acid hydrolysis of the Si–O bond in the SiO2 cluster model Si(OH)2F-OSi(OH)3 by aqueous H3O⁺, microsolvated by 6 extra waters, 1 mol/L etchant, associative route by LC-ωPBE-D3(BJ)/SMD//B3LYP-D4 (remark: this method missed its lab check; probably too high, as the hydronium must stay beside the bond) => G(reactant complex) − G(separated reactants) at 25 °C 14.1 kJ/mol, first transition-state free energy with respect to infinitely separated reactants (silicon–oxygen bond formation and hydrogen transfer, 25 °C) 53.9 kJ/mol, Gibbs free energy of the first intermediate (adduct) relative to the separated reactants at 25 °C 49.8 kJ/mol, relative free energy of the second transition structure (H transfer) at 25 °C, with the sum of the isolated reactants set to zero 57.4 kJ/mol, G_rel of intermediate 2 (adduct, 25 °C, reference: reactants at infinite separation) 57.8 kJ/mol, G_rel of the 3rd TS (Si-O bond-breaking step, T = 25 °C, zero at isolated reactants) 63.2 kJ/mol
aqueous oxidation of the Si-Sb bond of SiF3-SbH2 (a cluster model of antimony-doped silicon) by peracetic acid, explicit solvation by 3 extra waters, 1 molar etchant, oxidation in more than one elementary step by LC-ωPBE-D3(BJ)/SMD//B3LYP-D4 (remark: this method missed its lab check) => G(reactant complex) − G(separated reactants) at 25 °C 30.3 kJ/mol, first transition-state free energy with respect to infinitely separated reactants (silicon–oxygen bond formation and hydrogen transfer, 25 °C) 40.1 kJ/mol, G_rel of the intermediate (adduct, 25 °C, separated reactants as reference) 29.4 kJ/mol, Gibbs energy of the second transition state relative to the separated reactants (Si-O forms, Sb-O forms, Si-Sb breaks, O-O breaks and H transfer, 25 °C) 60.7 kJ/mol, G(product complex) − G(separated reactants) at 25 °C -415.9 kJ/mol